compound	case	functional	remark	result
O vacancy near the interface of HfO2/SiO2 on Si(001) (model 2)	2.8 Å into amorphous SiO$_{2}$ from interface 3 (second SiO$_{2}$/HfO$_{2}$ interface), site bonded to 2 Si	HISS	one site in one model; one charge is only metastable; the carrier is trapped on other atoms nearby; its rebonding leaves an atom further out short of a bond; the defect moves or rebonds away from this site; not converged with the cell's size; the same calculation in HSE06 missed its lab check	E(+1/0) − E$_{V}$, with E$_{V}$ of Si -1.77 eV
near-interface P–H complex (P on the Si site) in Si$_{4}$O$_{5}$N$_{2}$/Si(001)	d$_{int}$ = 1.0 Å (in Si, from interface #1)	TASK	one site in one model; one charge is only metastable; the same calculation in HSE06 missed its lab check	E(+2/+1) − E$_{V}$, with E$_{V}$ of Si -0.11 eV; E(+2/0) − E$_{V}$, with E$_{V}$ of Si -0.30 eV; E(+1/0) − E$_{V}$, with E$_{V}$ of Si -0.50 eV
an N vacancy with added H near the interface of Si2N2O on Si(001)	0.2 Å into the Si from interface 1	HISS	one site in one model; one charge is only metastable; the defect moves or rebonds away from this site; includes a wider rearrangement of the stack; the same calculation in HSE06 missed its lab check	E(+1/0) − E$_{V}$, with E$_{V}$ of Si -0.29 eV
interstitial H near the interface of Hf0.5Zr0.5O2/SiO2 on Si(001)	0.7 Å into the amorphous SiO2 from interface 1, the upper (001) face of Si against SiO2, bonded to 2 Si at charge +1, bonded to 1 Si at charge -1	r2SCAN	one site in one model; a metastable level in HSE06; its rebonding leaves an atom further out short of a bond; not converged with the cell's size; its depth differs with its charge; the same calculation in HSE06 missed its lab check	E(0/-1) − E$_{V}$, with E$_{V}$ of Si 0.39 eV
O interstitial near the HfO$_{2}$–Si(001) interface	0.9 Å into the amorphous HfO2 from interface 2, the lower (001) face of Si against HfO2, bonded to 1 Hf + 1 Si at charge 0, bonded to 1 Hf + 1 Si at charge -2	TASK	one site in one model; one charge is only metastable; the defect moves or rebonds away from this site; the same calculation in HSE06 missed its lab check	E(0/-2) − E$_{V}$, with E$_{V}$ of Si 1.39 eV
N on O's site near the interface of SiO2 on Si(001)	within a-SiO$_{2}$, 1.3 Å beyond interface 2, first shell of 2 Si	r2SCAN	one site in one model; one charge is only metastable; includes a wider rearrangement of the stack; the same calculation in HSE06 missed its lab check	E(+1/0) − E$_{V}$, with E$_{V}$ of Si -0.19 eV; E(0/-1) − E$_{V}$, with E$_{V}$ of Si -0.90 eV
near-interfacial V_Si center in an Al$_{2}$O$_{3}$-on-Si(001) stack	0.4 Å into the Si from interface 2, the lower (001) face of Si against Al2O3, at a site bonded to 2 O + 2 Si	TASK	one site in one model; includes a wider rearrangement of the stack; not converged with the cell's size; the same calculation in HSE06 missed its lab check	E(0/-1) − E$_{V}$, with E$_{V}$ of Si 0.26 eV; E(-1/-2) − E$_{V}$, with E$_{V}$ of Si 0.69 eV
N_Si near the Si$_{3}$N$_{4}$/Si(001) interface	d$_{int}$ = 4.3 Å (in Si, from interface #1)	r2SCAN	one site in one model; a metastable level in HSE06; the same calculation in HSE06 missed its lab check	E(0/-1) − E$_{V}$, with E$_{V}$ of Si 0.62 eV